Calculated properties

r²SCAN+D4 gives orthorhombic ordered BiAl0.5Ga0.5O3 (Pcc2) (remark: doubtful: it includes the strain energy of another functional's geometry) a formation energy of -2.1 eV per atom.